Computed values

(101̄2) TaBeSi surface in P6₃/mmc, No. 194; r2SCAN; E_vac − EF 4.66 eV
Ni₃In₂Ga in P6/mmm, No. 191; r2SCAN; resistivity ρ at 300 K 7.5 micro-ohm cm
BiSbAs2 in P3m1; HSE06; calculated Eg 0.00 eV
beta-In₂Se₃ in R3̄m, No. 166, carriers: both; HSE06; minimum vertical separation between the two highest valence bands near the VBM (HSE06) 0.30 eV; directional contrast between electrons and holes in HSE06 3.4; HSE06 mean effective mass m* of the heavier charge carrier 0.58 m0